Relaxed structures from a DFT study of W on Pd's site at the 1/2⟨110⟩ edge dislocation in Pd (Fm-3m)

They can include metastable forms and reference structures, such as a clean host or a free molecule. Learned potentials proposed many of the starting structures, and made any amorphous part.

The defect in the dipole's cell (Pd743W), relaxed in PBEsol with the first 504 atoms held:
744
Lattice="42.7653 0 0 0.0709 26.8455 2.3746 0 0 9.4982" pbc="T T T"
Pd 19.952 1.072 0.744
Pd 17.099 1.223 0.717
Pd 42.672 1.163 0.729
Pd 2.759 1.301 0.702
Pd 5.615 1.403 0.681
Pd 8.49 1.445 0.675
Pd 11.375 1.429 0.677
Pd 14.242 1.353 0.69
Pd 28.56 7.422 0.691
Pd 31.296 7.415 0.692
Pd 34.032 7.45 0.688
Pd 25.825 7.469 0.686
Pd 36.768 7.527 0.678
Pd 23.094 7.56 0.677
Pd 17.703 7.836 0.699
Pd 2.09 7.926 0.721
Pd 34.149 0.783 0.792
Pd 36.985 0.884 0.775
Pd 39.826 1.018 0.753
Pd 15.075 7.994 0.783
Pd 4.701 8.055 0.832
Pd 12.482 8.064 0.921
Pd 9.889 8.043 1.013
Pd 7.291 8.064 0.969
Pd 1.243 3.424 1.444
Pd 15.761 3.484 1.424
Pd 4.111 3.552 1.403
Pd 7.01 3.616 1.367
Pd 9.948 3.619 1.358
Pd 12.875 3.589 1.381
Pd 29.904 2.946 1.537
Pd 27.099 2.981 1.532
Pd 32.707 2.965 1.535
Pd 35.514 3.035 1.523
Pd 24.288 3.066 1.517
Pd 38.33 3.146 1.502
Pd 21.464 3.19 1.493
Pd 18.623 3.336 1.463
Pd 41.16 3.28 1.475
Pd 32.646 9.678 1.485
Pd 35.349 9.732 1.488
Pd 38.043 9.832 1.492
Pd 19.187 10.027 1.525
Pd 40.721 9.968 1.505
Pd 0.616 10.122 1.538
Pd 16.535 10.191 1.566
Pd 3.267 10.27 1.586
Pd 5.924 10.349 1.65
Pd 13.882 10.313 1.624
Pd 37.923 16.639 1.573
Pd 40.577 16.795 1.613
Pd 0.483 16.94 1.633
Pd 3.171 17.056 1.639
Pd 5.872 17.128 1.643
Pd 11.281 17.143 1.644
Pd 13.982 17.092 1.639
Pd 8.577 17.154 1.645
Pd 11.226 10.348 1.686
Pd 8.577 10.352 1.699
Pd 8.475 5.786 1.98
Pd 11.438 5.781 2
Pd 14.426 5.729 2.107
Pd 5.493 5.775 2.059
Pd 39.642 5.413 2.242
Pd 20.17 5.457 2.229
Pd 42.453 5.544 2.21
Pd 17.334 5.599 2.187
Pd 2.546 5.68 2.16
Pd 25.754 5.236 2.28
Pd 28.529 5.183 2.29
Pd 31.3 5.176 2.292
Pd 34.073 5.216 2.284
Pd 22.97 5.331 2.259
Pd 36.852 5.298 2.267
Pd 36.66 12.037 2.307
Pd 39.332 12.167 2.324
Pd 41.996 12.32 2.348
Pd 4.317 26.004 2.342
Pd 12.827 26.043 2.337
Pd 7.152 26.075 2.332
Pd 9.99 26.089 2.332
Pd 1.894 12.47 2.375
Pd 15.253 12.525 2.39
Pd 4.564 12.58 2.404
Pd 7.238 12.622 2.434
Pd 9.909 12.623 2.443
Pd 12.581 12.602 2.422
Pd 39.099 18.989 2.442
Pd 4.473 19.346 2.444
Pd 7.209 19.397 2.438
Pd 9.945 19.406 2.438
Pd 12.681 19.374 2.441
Pd 35.701 25.475 2.435
Pd 38.553 25.603 2.409
Pd 41.402 25.748 2.385
Pd 1.48 25.888 2.362
Pd 15.665 25.943 2.352
Pd 41.786 19.131 2.461
Pd 1.74 19.254 2.455
Pd 9.933 1.444 3.05
Pd 21.734 7.62 3.048
Pd 38.132 7.58 3.047
Pd 40.849 7.706 3.042
Pd 38.405 0.949 3.139
Pd 18.526 1.148 3.105
Pd 41.248 1.09 3.115
Pd 1.333 1.235 3.09
Pd 15.671 1.293 3.078
Pd 4.186 1.359 3.065
Pd 7.05 1.432 3.051
Pd 12.811 1.399 3.056
Pd 27.192 7.44 3.064
Pd 29.928 7.414 3.066
Pd 32.664 7.428 3.065
Pd 24.458 7.51 3.056
Pd 35.4 7.484 3.058
Pd 0.767 7.849 3.065
Pd 19.036 7.759 3.056
Pd 16.382 7.917 3.107
Pd 3.401 8 3.143
Pd 37.971 14.367 3.131
Pd 32.732 0.751 3.17
Pd 35.567 0.828 3.159
Pd 13.777 8.047 3.224
Pd 40.634 14.519 3.158
Pd 0.533 14.671 3.181
Pd 3.207 14.797 3.197
Pd 13.942 14.833 3.203
Pd 5.89 14.87 3.212
Pd 8.575 14.893 3.223
Pd 11.259 14.882 3.219
Pd 3.027 21.535 3.233
Pd 5.805 21.612 3.218
Pd 8.577 21.646 3.212
Pd 11.348 21.633 3.215
Pd 14.124 21.575 3.226
Pd 5.997 8.076 3.279
Pd 37.345 21.156 3.336
Pd 40.196 21.293 3.289
Pd 0.238 21.423 3.258
Pd 8.589 8.047 3.383
Pd 11.187 8.053 3.356
Pd 8.476 3.621 3.733
Pd 11.417 3.611 3.74
Pd 17.194 3.412 3.819
Pd 42.581 3.352 3.835
Pd 2.674 3.493 3.799
Pd 14.322 3.546 3.776
Pd 5.555 3.595 3.758
Pd 31.305 2.949 3.912
Pd 25.695 3.018 3.901
Pd 28.502 2.957 3.91
Pd 34.11 2.994 3.905
Pd 22.878 3.124 3.88
Pd 36.921 3.086 3.888
Pd 39.743 3.211 3.863
Pd 20.046 3.261 3.853
Pd 33.998 9.699 3.861
Pd 36.698 9.776 3.864
Pd 39.384 9.897 3.871
Pd 42.053 10.044 3.894
Pd 17.86 10.109 3.918
Pd 1.941 10.2 3.935
Pd 4.595 10.321 3.991
Pd 12.553 10.34 4.032
Pd 15.209 10.262 3.968
Pd 39.249 16.718 3.97
Pd 41.91 16.87 4
Pd 1.825 17.003 4.012
Pd 4.52 17.098 4.015
Pd 7.224 17.146 4.019
Pd 12.632 17.124 4.016
Pd 9.929 17.153 4.02
Pd 41.49 23.557 4.024
Pd 1.553 23.69 3.998
Pd 15.594 23.741 3.99
Pd 4.367 23.796 3.978
Pd 12.782 23.831 3.973
Pd 7.174 23.86 3.968
Pd 9.977 23.872 3.967
Pd 9.901 10.349 4.076
Pd 7.252 10.355 4.055
Pd 38.644 23.414 4.054
Pd 6.989 5.788 4.382
Pd 9.954 5.783 4.352
Pd 12.933 5.767 4.423
Pd 4.006 5.738 4.491
Pd 15.892 5.67 4.529
Pd 24.363 5.279 4.645
Pd 21.572 5.391 4.62
Pd 38.245 5.352 4.63
Pd 18.758 5.527 4.585
Pd 41.043 5.477 4.601
Pd 1.108 5.613 4.563
Pd 27.142 5.204 4.661
Pd 29.914 5.174 4.666
Pd 32.686 5.19 4.664
Pd 35.461 5.252 4.652
Pd 35.319 11.989 4.675
Pd 37.998 12.097 4.69
Pd 40.665 12.242 4.71
Pd 0.562 12.397 4.736
Pd 42.824 25.82 4.747
Pd 17.086 25.878 4.738
Pd 2.899 25.951 4.726
Pd 5.735 26.046 4.71
Pd 14.246 25.999 4.718
Pd 8.571 26.089 4.706
Pd 11.409 26.073 4.708
Pd 3.228 12.533 4.763
Pd 16.587 12.46 4.75
Pd 5.901 12.609 4.794
Pd 8.574 12.625 4.817
Pd 11.244 12.617 4.81
Pd 13.917 12.572 4.78
Pd 37.772 18.913 4.79
Pd 40.437 19.062 4.831
Pd 0.378 19.195 4.834
Pd 3.105 19.305 4.824
Pd 14.048 19.342 4.819
Pd 5.841 19.377 4.815
Pd 8.577 19.406 4.812
Pd 11.313 19.395 4.813
Pd 37.128 25.535 4.797
Pd 39.978 25.675 4.771
Pd 5.615 1.403 5.43
Pd 8.49 1.445 5.424
Pd 11.375 1.429 5.426
Pd 14.242 1.353 5.44
Pd 28.56 7.422 5.44
Pd 31.296 7.415 5.441
Pd 34.032 7.45 5.437
Pd 25.825 7.469 5.435
Pd 36.768 7.527 5.427
Pd 23.094 7.56 5.426
Pd 39.493 7.641 5.417
Pd 20.381 7.686 5.423
Pd 17.703 7.836 5.448
Pd 42.196 7.776 5.423
Pd 34.149 0.783 5.541
Pd 36.985 0.884 5.524
Pd 39.826 1.018 5.502
Pd 19.952 1.072 5.493
Pd 17.099 1.223 5.466
Pd 42.672 1.163 5.478
Pd 2.759 1.301 5.452
Pd 2.09 7.926 5.47
Pd 15.075 7.994 5.532
Pd 36.638 14.301 5.492
Pd 39.303 14.441 5.519
Pd 41.965 14.597 5.545
Pd 4.701 8.055 5.581
Pd 1.869 14.739 5.564
Pd 4.548 14.841 5.579
Pd 15.282 14.788 5.569
Pd 7.233 14.886 5.593
Pd 9.917 14.891 5.597
Pd 12.601 14.864 5.586
Pd 41.603 21.359 5.647
Pd 1.634 21.482 5.619
Pd 4.417 21.579 5.599
Pd 7.191 21.635 5.588
Pd 9.963 21.645 5.587
Pd 12.735 21.609 5.594
Pd 7.291 8.064 5.718
Pd 12.482 8.064 5.67
Pd 38.778 21.224 5.683
Pd 9.889 8.043 5.763
Pd 7.01 3.616 6.116
Pd 9.948 3.619 6.107
Pd 12.875 3.589 6.13
Pd 21.464 3.19 6.242
Pd 18.623 3.336 6.212
Pd 41.16 3.28 6.225
Pd 1.243 3.424 6.193
Pd 15.761 3.484 6.173
Pd 4.111 3.552 6.153
Pd 32.646 9.678 6.234
Pd 35.349 9.732 6.237
Pd 38.043 9.832 6.241
Pd 29.904 2.946 6.286
Pd 27.099 2.981 6.281
Pd 32.707 2.965 6.284
Pd 35.514 3.035 6.272
Pd 24.288 3.066 6.266
Pd 38.33 3.146 6.251
Pd 19.187 10.027 6.274
Pd 40.721 9.968 6.254
Pd 0.616 10.122 6.287
Pd 16.535 10.191 6.316
Pd 3.267 10.27 6.336
Pd 37.923 16.639 6.322
Pd 5.771 23.834 6.346
Pd 8.575 23.873 6.341
Pd 11.379 23.858 6.343
Pd 5.924 10.349 6.399
Pd 11.226 10.348 6.435
Pd 13.882 10.313 6.373
Pd 8.577 10.352 6.448
Pd 40.577 16.795 6.362
Pd 0.483 16.94 6.382
Pd 3.171 17.056 6.388
Pd 5.872 17.128 6.392
Pd 11.281 17.143 6.393
Pd 13.982 17.092 6.388
Pd 8.577 17.154 6.395
Pd 37.213 23.344 6.448
Pd 40.069 23.486 6.413
Pd 0.141 23.626 6.385
Pd 2.961 23.748 6.362
Pd 14.187 23.792 6.355
Pd 8.475 5.786 6.729
Pd 11.438 5.781 6.749
Pd 5.493 5.775 6.808
Pd 17.334 5.599 6.937
Pd 2.546 5.68 6.909
Pd 14.426 5.729 6.856
Pd 25.754 5.236 7.029
Pd 28.529 5.183 7.039
Pd 31.3 5.176 7.041
Pd 34.073 5.216 7.034
Pd 22.97 5.331 7.008
Pd 36.852 5.298 7.016
Pd 39.642 5.413 6.991
Pd 20.17 5.457 6.978
Pd 42.453 5.544 6.959
Pd 36.66 12.037 7.057
Pd 39.332 12.167 7.073
Pd 41.996 12.32 7.097
Pd 1.894 12.47 7.124
Pd 15.253 12.525 7.139
Pd 41.402 25.748 7.134
Pd 1.48 25.888 7.111
Pd 15.665 25.943 7.102
Pd 4.317 26.004 7.091
Pd 12.827 26.043 7.086
Pd 7.152 26.075 7.082
Pd 9.99 26.089 7.081
Pd 4.564 12.58 7.153
Pd 7.238 12.622 7.183
Pd 9.909 12.623 7.192
Pd 12.581 12.602 7.171
Pd 39.099 18.989 7.191
Pd 41.786 19.131 7.21
Pd 1.74 19.254 7.204
Pd 4.473 19.346 7.193
Pd 7.209 19.397 7.187
Pd 9.945 19.406 7.187
Pd 12.681 19.374 7.19
Pd 35.701 25.475 7.185
Pd 38.553 25.603 7.159
Pd 1.333 1.235 7.839
Pd 15.671 1.293 7.827
Pd 4.186 1.359 7.814
Pd 7.05 1.432 7.799
Pd 9.933 1.444 7.799
Pd 12.811 1.399 7.805
Pd 27.192 7.44 7.813
Pd 29.928 7.414 7.815
Pd 32.664 7.428 7.814
Pd 24.458 7.51 7.805
Pd 35.4 7.484 7.807
Pd 21.734 7.62 7.797
Pd 38.132 7.58 7.796
Pd 40.849 7.706 7.791
Pd 0.767 7.849 7.814
Pd 19.036 7.759 7.804
Pd 32.732 0.751 7.919
Pd 35.567 0.828 7.908
Pd 38.405 0.949 7.887
Pd 18.526 1.148 7.854
Pd 41.248 1.09 7.864
Pd 16.382 7.917 7.856
Pd 3.401 8 7.892
Pd 37.971 14.367 7.88
Pd 40.634 14.519 7.907
Pd 0.533 14.671 7.93
Pd 3.207 14.797 7.946
Pd 13.777 8.047 7.973
Pd 5.997 8.076 8.028
Pd 13.942 14.833 7.953
Pd 5.89 14.87 7.961
Pd 8.575 14.893 7.972
Pd 11.259 14.883 7.968
Pd 40.196 21.293 8.038
Pd 0.238 21.423 8.007
Pd 3.027 21.535 7.982
Pd 5.805 21.612 7.967
Pd 8.577 21.646 7.961
Pd 11.348 21.633 7.964
Pd 14.124 21.575 7.975
Pd 8.589 8.047 8.132
Pd 11.187 8.053 8.105
Pd 37.345 21.156 8.085
Pd 2.674 3.493 8.548
Pd 14.322 3.546 8.525
Pd 5.555 3.595 8.507
Pd 8.476 3.621 8.482
Pd 11.417 3.611 8.489
Pd 22.878 3.124 8.629
Pd 36.921 3.086 8.637
Pd 39.743 3.211 8.612
Pd 20.046 3.261 8.602
Pd 17.194 3.412 8.568
Pd 42.581 3.352 8.584
Pd 33.998 9.699 8.61
Pd 36.698 9.776 8.613
Pd 39.384 9.897 8.62
Pd 42.053 10.044 8.642
Pd 31.305 2.949 8.66
Pd 25.695 3.018 8.65
Pd 28.502 2.957 8.659
Pd 34.11 2.994 8.654
Pd 17.86 10.109 8.667
Pd 1.941 10.2 8.684
Pd 4.595 10.321 8.74
Pd 15.209 10.262 8.717
Pd 39.249 16.718 8.719
Pd 41.91 16.87 8.749
Pd 1.553 23.69 8.748
Pd 15.594 23.741 8.739
Pd 4.367 23.796 8.727
Pd 12.782 23.831 8.722
Pd 7.174 23.86 8.717
Pd 9.977 23.872 8.716
Pd 9.901 10.349 8.825
Pd 12.553 10.34 8.781
Pd 7.252 10.355 8.804
Pd 1.825 17.003 8.761
Pd 4.52 17.098 8.764
Pd 7.224 17.146 8.768
Pd 12.632 17.124 8.765
Pd 9.929 17.153 8.769
Pd 38.644 23.414 8.804
Pd 41.49 23.557 8.773
Pd 6.989 5.788 9.131
Pd 9.954 5.783 9.101
Pd 4.006 5.738 9.24
Pd 12.933 5.767 9.172
Pd 18.758 5.527 9.334
Pd 1.108 5.613 9.312
Pd 15.892 5.67 9.278
Pd 27.142 5.204 9.41
Pd 29.914 5.174 9.415
Pd 32.686 5.19 9.413
Pd 24.363 5.279 9.394
Pd 35.461 5.252 9.401
Pd 21.572 5.391 9.368
Pd 38.245 5.352 9.379
Pd 41.043 5.477 9.35
Pd 35.319 11.989 9.424
Pd 37.998 12.097 9.438
Pd 40.665 12.242 9.459
Pd 0.562 12.397 9.485
Pd 3.228 12.533 9.512
Pd 16.587 12.46 9.499
Pd 5.901 12.609 9.543
Pd 13.917 12.572 9.529
Pd 37.772 18.913 9.539
Pd 37.128 25.535 9.546
Pd 39.978 25.675 9.52
Pd 42.824 25.82 9.496
Pd 17.086 25.878 9.487
Pd 2.899 25.951 9.474
Pd 5.735 26.046 9.459
Pd 14.246 25.999 9.467
Pd 8.571 26.089 9.455
Pd 11.409 26.073 9.457
Pd 8.574 12.625 9.566
Pd 11.244 12.617 9.559
Pd 40.437 19.062 9.58
Pd 0.378 19.195 9.583
Pd 3.105 19.305 9.573
Pd 14.048 19.342 9.568
Pd 5.841 19.377 9.564
Pd 8.577 19.406 9.561
Pd 11.313 19.395 9.562
Pd 39.493 7.641 10.166
Pd 20.381 7.686 10.172
Pd 42.196 7.776 10.172
Pd 36.638 14.301 10.241
Pd 39.303 14.441 10.268
Pd 41.965 14.597 10.294
Pd 1.869 14.739 10.313
Pd 4.548 14.841 10.328
Pd 15.282 14.788 10.318
Pd 7.233 14.886 10.342
Pd 9.917 14.891 10.346
Pd 12.601 14.864 10.335
Pd 4.417 21.579 10.348
Pd 7.191 21.635 10.337
Pd 9.963 21.645 10.336
Pd 12.735 21.609 10.343
Pd 38.778 21.224 10.432
Pd 41.603 21.359 10.396
Pd 1.634 21.482 10.368
Pd 0.141 23.626 11.134
Pd 2.961 23.748 11.111
Pd 5.771 23.834 11.095
Pd 14.187 23.792 11.104
Pd 8.575 23.873 11.09
Pd 11.379 23.858 11.092
Pd 37.213 23.344 11.197
Pd 40.069 23.486 11.162
Pd 28.474 0.741 0.796
Pd 31.313 0.735 0.797
Pd 25.64 0.806 0.787
Pd 22.801 0.926 0.767
Pd 27.237 9.695 1.487
Pd 29.94 9.666 1.484
Pd 24.54 9.765 1.493
Pd 21.854 9.877 1.501
Pd 27.308 16.514 1.469
Pd 32.614 16.465 1.458
Pd 35.271 16.509 1.52
Pd 24.665 16.602 1.525
Pd 22.002 16.7 1.577
Pd 19.344 16.854 1.612
Pd 16.671 16.992 1.628
Pd 28.621 18.798 2.138
Pd 31.264 18.766 2.135
W 26.06 18.708 2.25
Pd 33.867 18.746 2.247
Pd 28.609 11.941 2.282
Pd 31.292 11.928 2.28
Pd 25.926 11.99 2.296
Pd 33.978 11.957 2.293
Pd 23.247 12.084 2.312
Pd 20.58 12.222 2.333
Pd 17.918 12.384 2.36
Pd 36.462 18.836 2.373
Pd 23.514 18.917 2.374
Pd 20.825 19.043 2.437
Pd 15.41 19.299 2.447
Pd 27.079 25.403 2.45
Pd 24.221 25.507 2.426
Pd 21.359 25.659 2.4
Pd 18.509 25.806 2.375
Pd 18.123 19.185 2.452
Pd 29.955 25.376 2.453
Pd 32.839 25.395 2.453
Pd 21.378 0.997 3.13
Pd 27.288 14.228 3.073
Pd 29.959 14.2 3.058
Pd 32.629 14.2 3.072
Pd 35.303 14.25 3.102
Pd 24.615 14.299 3.102
Pd 21.945 14.418 3.133
Pd 29.894 0.732 3.172
Pd 27.056 0.768 3.167
Pd 24.221 0.862 3.152
Pd 19.284 14.579 3.161
Pd 16.619 14.728 3.184
Pd 16.907 21.476 3.247
Pd 22.546 21.213 3.317
Pd 19.708 21.346 3.272
Pd 25.521 20.987 3.391
Pd 34.411 21.053 3.436
Pd 31.43 21.036 3.526
Pd 28.503 21.064 3.531
Pd 25.994 16.538 3.84
Pd 28.652 16.481 3.816
Pd 31.293 16.469 3.81
Pd 25.887 9.723 3.863
Pd 28.588 9.677 3.858
Pd 31.293 9.668 3.858
Pd 23.195 9.815 3.869
Pd 20.518 9.949 3.885
Pd 33.945 16.476 3.864
Pd 23.317 16.607 3.924
Pd 36.599 16.566 3.923
Pd 20.669 16.773 3.97
Pd 18.007 16.927 3.997
Pd 15.327 17.048 4.009
Pd 21.262 23.47 4.042
Pd 18.419 23.614 4.013
Pd 27.011 23.213 4.128
Pd 32.887 23.21 4.138
Pd 24.139 23.3 4.067
Pd 35.78 23.282 4.096
Pd 29.959 23.214 4.155
Pd 27.357 18.792 4.508
Pd 29.97 18.783 4.489
Pd 32.568 18.754 4.552
Pd 29.95 11.931 4.654
Pd 32.635 11.938 4.66
Pd 24.586 12.025 4.679
Pd 27.267 11.957 4.663
Pd 21.912 12.144 4.697
Pd 19.249 12.303 4.721
Pd 24.775 18.785 4.682
Pd 35.158 18.776 4.69
Pd 22.152 18.965 4.779
Pd 19.481 19.117 4.821
Pd 16.773 19.247 4.826
Pd 25.643 25.449 4.813
Pd 28.512 25.389 4.829
Pd 31.403 25.382 4.831
Pd 34.274 25.427 4.821
Pd 22.79 25.58 4.785
Pd 19.934 25.731 4.762
Pd 28.622 14.206 5.437
Pd 31.293 14.196 5.437
Pd 28.474 0.74 5.546
Pd 31.314 0.733 5.547
Pd 25.639 0.809 5.537
Pd 22.8 0.928 5.516
Pd 25.949 14.245 5.461
Pd 33.966 14.217 5.462
Pd 23.278 14.34 5.494
Pd 20.616 14.498 5.523
Pd 17.954 14.658 5.548
Pd 18.308 21.414 5.634
Pd 15.515 21.53 5.61
Pd 24.011 21.12 5.718
Pd 21.127 21.275 5.665
Pd 35.891 21.095 5.753
Pd 29.952 21.038 5.918
Pd 32.913 21.034 5.867
Pd 26.998 21.053 5.869
Pd 27.237 9.691 6.235
Pd 29.941 9.666 6.231
Pd 24.539 9.759 6.24
Pd 21.854 9.876 6.25
Pd 27.312 16.488 6.198
Pd 29.966 16.472 6.177
Pd 32.615 16.466 6.207
Pd 24.652 16.54 6.264
Pd 35.271 16.51 6.27
Pd 22.001 16.691 6.323
Pd 19.345 16.855 6.361
Pd 16.672 16.994 6.379
Pd 22.702 23.386 6.423
Pd 19.842 23.541 6.4
Pd 17.006 23.681 6.375
Pd 28.481 23.208 6.523
Pd 31.426 23.203 6.525
Pd 34.338 23.234 6.494
Pd 25.566 23.26 6.477
Pd 28.665 18.767 6.879
Pd 31.267 18.767 6.883
Pd 28.608 11.933 7.031
Pd 31.293 11.927 7.028
Pd 25.924 11.974 7.048
Pd 33.978 11.957 7.042
Pd 33.859 18.747 6.996
Pd 26.071 18.769 6.999
Pd 23.247 12.075 7.063
Pd 20.579 12.221 7.082
Pd 17.918 12.385 7.11
Pd 36.459 18.837 7.123
Pd 23.469 18.877 7.127
Pd 21.363 25.653 7.146
Pd 18.51 25.805 7.124
Pd 20.826 19.044 7.186
Pd 18.134 19.186 7.202
Pd 15.413 19.299 7.197
Pd 27.075 25.412 7.197
Pd 29.957 25.375 7.204
Pd 32.841 25.395 7.204
Pd 24.216 25.514 7.174
Pd 27.285 14.212 7.819
Pd 29.958 14.19 7.806
Pd 32.628 14.2 7.821
Pd 29.893 0.728 7.92
Pd 27.058 0.765 7.918
Pd 24.222 0.862 7.903
Pd 21.377 0.999 7.879
Pd 24.612 14.283 7.854
Pd 35.302 14.25 7.852
Pd 21.948 14.417 7.885
Pd 19.287 14.58 7.911
Pd 16.62 14.729 7.933
Pd 19.714 21.347 8.023
Pd 16.91 21.475 7.995
Pd 25.469 21.083 8.149
Pd 22.554 21.203 8.059
Pd 34.41 21.052 8.184
Pd 28.46 21.022 8.282
Pd 31.428 21.03 8.276
Pd 25.887 9.721 8.614
Pd 28.588 9.672 8.608
Pd 31.294 9.665 8.607
Pd 23.195 9.813 8.619
Pd 20.517 9.947 8.634
Pd 25.978 16.497 8.6
Pd 28.64 16.46 8.554
Pd 31.286 16.465 8.561
Pd 33.941 16.477 8.613
Pd 23.329 16.62 8.675
Pd 36.598 16.566 8.672
Pd 20.678 16.777 8.72
Pd 18.013 16.928 8.746
Pd 15.329 17.048 8.757
Pd 24.126 23.33 8.825
Pd 35.779 23.281 8.845
Pd 21.268 23.468 8.786
Pd 18.422 23.614 8.761
Pd 27.014 23.207 8.882
Pd 29.948 23.196 8.897
Pd 32.884 23.207 8.887
Pd 29.966 18.769 9.248
Pd 27.361 18.722 9.318
Pd 32.565 18.75 9.307
Pd 29.952 11.921 9.401
Pd 32.635 11.936 9.408
Pd 24.584 12.027 9.431
Pd 27.267 11.955 9.413
Pd 21.91 12.14 9.445
Pd 35.157 18.775 9.439
Pd 19.248 12.302 9.47
Pd 24.791 18.842 9.485
Pd 22.153 18.97 9.541
Pd 22.788 25.586 9.537
Pd 19.935 25.731 9.51
Pd 19.483 19.119 9.576
Pd 16.774 19.246 9.574
Pd 28.512 25.378 9.576
Pd 31.399 25.377 9.578
Pd 34.272 25.426 9.571
Pd 25.648 25.45 9.564
Pd 28.622 14.202 10.185
Pd 31.291 14.193 10.185
Pd 33.965 14.217 10.21
Pd 25.949 14.258 10.213
Pd 23.28 14.354 10.245
Pd 20.618 14.498 10.272
Pd 17.954 14.657 10.297
Pd 21.123 21.281 10.415
Pd 18.305 21.414 10.383
Pd 15.514 21.53 10.358
Pd 35.892 21.095 10.501
Pd 23.982 21.175 10.466
Pd 26.955 20.96 10.629
Pd 32.916 21.033 10.615
Pd 29.964 21.036 10.653
Pd 29.962 16.474 10.928
Pd 19.838 23.544 11.15
Pd 17.005 23.681 11.124
Pd 25.582 23.243 11.231
Pd 34.337 23.234 11.242
Pd 22.687 23.404 11.185
Pd 28.471 23.19 11.262
Pd 31.42 23.202 11.272
